DFT results

r2SCAN run on ZnAs (Pbca), at 8 GPa finished: longest As–X distance (X = first-shell neighbor) = 2.593 Å, relative change in volume ΔV/V0 = -8.563 %
r2SCAN run on Al6As5Sb (C222) finished: longest As–X distance (X = first-shell neighbor) = 2.481 Å
r2SCAN run on ordered In0.5Al0.5As0.5Sb0.5 (Pmm2) finished: longest As–X distance (X = first-shell neighbor) = 2.659 Å
r2SCAN run on WAs2 (C2/m), (010) biaxial strain, ε = +2.4% finished: longest As–X distance (X = first-shell neighbor) = 2.997 Å, strain along the (010) plane normal = -1.632 %